| formula | space group | case | functional | result |
|---|---|---|---|---|
| LiBaGaP2 | I-4m2 | -1% uniaxial strain along [001] | MACE-MPA-0 (machine-learned potential) | total energy per atom referenced to zero strain 0.437 meV/atom; uniaxial stress (+ tensile, − compressive) -0.632 GPa |
| layered perovskite Sr2RuO4 | - | under +1.5% shear between [100] and [001] | PET-OMat-S (machine-learned potential) | total energy per atom referenced to zero strain 0.568 meV/atom; σ_shear 0.893 GPa |
| Au7Zn | P2/m | +1.5% uniaxial strain along [010], other dimensions held | MACE-MPA-0 (machine-learned potential) | total energy per atom referenced to zero strain 1.660 meV/atom; uniaxial stress (+ tensile, − compressive) 1.937 GPa |
| Li2SnN2 | P-3m1, #164 | uniaxial strain ∥ [0001]: +0.5% | PBEsol | total energy per atom referenced to zero strain 0.097 meV/atom |